Simulation summary

low quartz (silica), defect pair of a germanium atom occupying a silicon lattice site and a fluorine atom occupying an oxygen lattice site (Ge_Si–F_O), charge +1, atom: O with 1 Si at 1.65 Å and 1 Ge at 1.70 Å, 1.7 Å from the defect | r2SCAN | O Bader charge q (ground state): -1.40 e | Bader charge difference Δq of O (defective minus pristine crystal): 0.23 e